First-principles data

Crystal; Symmetry; Functional; ΔE_f [eV/atom]
Cu16Cd8Sn7MoTe24Se7F; Cm; r2SCAN+rVV10; -0.28
La3NTe3; Pnma; r2SCAN+rVV10; -1.91